Simulation summary

Co2NiB2 (Cmmm); DFT-r2SCAN; bulk modulus 253 GPa
TlPb2BiO4 (Cmm2); r²SCAN+rVV10; bulk modulus 31 GPa
K2LiAlH6 (Fm-3m); DFT-r2SCAN; bulk modulus 32 GPa
Sc3HfPt4PbBi3 (P-43m); DFT-r2SCAN; bulk modulus 114 GPa
KMn4As3 (P4/mmm); DFT-r2SCAN; bulk modulus 34 GPa
Ni2Fe10O15(SeO3)2 (P321); r²SCAN+U+rVV10; bulk modulus 92 GPa
Zr3V3C (Fd-3m); DFT-PBEsol; bulk modulus 160 GPa
LiMnFeO3 (Cm); r²SCAN+U; bulk modulus 95 GPa